GAM predicts that CaCoC2O6 (R-3) has a largest spin moment on one atom of 2.638 μB.
sX-LDA gives the Rb2PdBr4Cl2(101) surface (I4/mmm) (11.8 Å thick film) a calculated smallest direct gap of 1.514 eV.
DFT-PBEsol gives a (001) slab of MoCoGe (around 14 Å in thickness, indices relative to the ordered structure's axes, outermost Mo exchanged for Ta) (remark: doubtful) a largest spin moment on one atom of 0.298 μB.
r2SCAN+D3(BJ) predicts that CuSiO3 (copper metasilicate) (Pmma) (remark: not the ground state) has a formation energy of -2.10 eV/atom.
DFT-HSE06 gives neutral H in an interstitial position in LaIrCoO6 (P312) (periodic cell with 27 atoms) a density of states within about 0.4 eV of the Fermi level of 0.018 states/eV per atom, a net spin moment of the cell of 8 μB and a largest spin moment on one atom of 1.329 μB.
PET-OMat-S (machine-learned potential) predicts that MgSc2In (Pmmm) has a volume of 22.8 Å³/atom.
DFT-HSE06 gives a neutral Mg-site vacancy (2-fold site) in Mg7Au2In (I4/mmm) (50-atom host supercell, chemical potentials taken from the elemental phases) (remark: doubtful: it includes the strain energy of another functional's geometry) a formation energy of 1.09 eV.
DFT-HSE06 gives the (11-20) surface of InGa3P3As (R3m) (9.9 Å film) a surface energy of 0.64 J/m2.
PET-OMat-S (machine-learned potential) predicts that the (100) surface of MnFe2Co3 (Cmmm) (8.3 Å film) has a surface energy of 2.49 J/m2.
DFT-r2SCAN gives a Zn dopant on an Ag site (next to 6 Ag and 6 Pt) in Pt2Ag3 (R-3m) (1 in every 21 substituted) a substitution energy of -0.70 eV.
DFT-HSE06 gives Se substituting for As (site 3 of 3) in In8P4As3Sb (P3m1) (1 in 9) a calculated gap between filled and empty levels of 0.000 eV.
mBEEF gives an Ag dopant on an In site in TaNb6In (Pm-3) (1 in every 4 substituted) a density of states within about 0.4 eV of the Fermi level of 1.042 states/eV per atom.